According to optB86b-vdW on r2SCAN geometries, interstitial Be (Be_{i}) diffusion in tungsten (Pm-3n) (remark: not checked against measurements) has a solution energy at the highest saddle (against bulk Be) of 3.82 eV.